* Cu2SnSeS2 in Cmc2_1: r2SCAN meta-GGA root-mean-square displacement of copper atoms along a at 298 K 0.135 angstrom, u_rms(Cu) along b at 298 K 0.133 angstrom, u_rms of Cu along c at 298 K 0.128 angstrom, root-mean-square displacement of tin atoms along a at 298 K 0.101 angstrom, u_rms(Sn) along b at 298 K 0.103 angstrom, u_rms of Sn along c at 298 K 0.101 angstrom